{"compound": "Hf4BiAsP2", "space_group": "P-6m2, no. 187", "method": "r2SCAN", "Hf 5d PDOS at E_F (states/eV/Hf atom)": 0.36, "Bi 6s PDOS at E_F (states/eV/Bi atom)": 0.008, "Bi 6p PDOS at E_F (states/eV/Bi atom)": 0.033, "As 4s PDOS at E_F (states/eV/As atom)": 0.003, "As 4p PDOS at E_F (states/eV/As atom)": 0.030, "P 3p PDOS at E_F (states/eV/P atom)": 0.021}
{"compound": "YMg9Pd2", "space_group": "I41/amd", "method": "r2SCAN", "formation enthalpy [eV atom⁻¹]": -0.26}
{"compound": "MgHf3Ru2", "space_group": "P4/mmm, no. 123", "method": "r2SCAN", "interband contribution to ε_2 at 3 eV": 13, "interband contribution to ε_2 at 5 eV": 12}
{"compound": "La3Zn2In3", "space_group": "Immm", "method": "r2SCAN", "ε′(633 nm)": -5.4, "Im(ε) at 633 nm": 29}
{"compound": "SrAgBi", "space_group": "P6_3/mmc, no. 194", "method": "r²SCAN+rVV10", "ε′(633 nm)": 27, "Im(ε) at 633 nm": 9.8}
{"compound": "LiBe2PH2", "space_group": "P2_1/m, no. 11", "method": "r2SCAN", "electron band mass [m0]": 0.72}
{"compound": "Gd2Re3B6", "space_group": "C2/c", "method": "r2SCAN", "average atomic basin volume of gadolinium from Bader analysis [Å^3]": 15.3, "average atomic basin volume of rhenium from Bader analysis [Å^3]": 16.0, "average atomic basin volume of boron from Bader analysis [Å^3]": 9.0}
{"compound": "Y6AsP2Te3", "space_group": "C2/m, no. 12", "method": "r²SCAN+rVV10", "ρ × λ (worst axis) [×10⁻¹⁶ Ω m²]": 44.3}
{"compound": "SrAg3Co4O12", "space_group": "Im-3, no. 204", "method": "r²SCAN+U", "interband contribution to ε_2 at 3 eV": 9.7, "interband contribution to ε_2 at 5 eV": 3.4}
{"compound": "LiBaGdO3", "space_group": "Cmcm", "method": "r²SCAN shifted to the HSE06 gap", "n_a(589 nm)": 1.99, "refractive index along the b axis at 589 nm": 1.94, "index of refraction for c-polarized light (589 nm)": 1.94}
{"compound": "ScFeBC", "space_group": "P4/nmm, no. 129", "method": "r2SCAN", "scandium electric field gradient (V_zz) [×10²¹ V/m²]": 0.01, "iron electric field gradient (V_zz) [×10²¹ V/m²]": 2.92, "asymmetry parameter η of the Fe EFG tensor": 0.00, "boron electric field gradient (V_zz) [×10²¹ V/m²]": -2.03, "asymmetry parameter η of the B EFG tensor": 0.00, "magnitude of the B quadrupole coupling constant [MHz]": 1.99}
{"compound": "Cu2NiS3", "space_group": "Imm2, no. 44", "method": "r2SCAN", "formation enthalpy [eV atom⁻¹]": -0.34}